We ran B2GP-PLYP-D3(BJ)//ωB97X-D3(BJ) on gaseous V(OH)3 (name: trihydroxovanadium) (remark: not checked against measurements) and found that its vertical ionization energy is 8.18 eV, its first adiabatic ionization energy is 7.39 eV, its EA (vertical) is 0.27 eV, its AEA is 0.88 eV and its anion vertical electron detachment energy (VEDE) is 1.47 eV.
We ran rev-vdW-DF2 on SiCl adsorbed on the Si-terminated (112) surface of tetragonal MoSi2 precovered with Si at 7.3 nm⁻² (1.24 nm² cell) (remark: the surface itself rearranges; the layer rearranges into a lower form than its reference; the search may have missed a lower arrangement of the layer) and found that its minimum Si-Si bond length between adsorbate and surface is 2.32 Å and its silicon–chlorine bond length in the adsorbate is 2.08 Å.
When a missing oxygen atom (VO) in monoclinic HfO2 in P2_1/c (charge -1, spin 1/2, on the O site with 4 Hf at a mean 2.20 Å, about C1 symmetry, nucleus: Hf with 6 O at 2.08 to 2.26 Å, with the most spin) is calculated with PBEsol on HSE06 geometries, the ∫(ρ↑ − ρ↓) dV over the atom's Voronoi cell is 0.216 electrons.
We ran DFT (r2SCAN) on an O atom (bonded to 2 In and 1 Ga at 1.83 to 2.30 Å) in amorphous InGaZnO_x (In/Ga/Zn molar ratio 10/1/1) (defect-free, quenched sample 3) (remark: such values missed their lab check; a learned potential made the glass) and found that its ¹⁷O quadrupole coupling constant (C_Q) is 4.52 MHz and its quadrupolar asymmetry parameter ηQ is 0.44.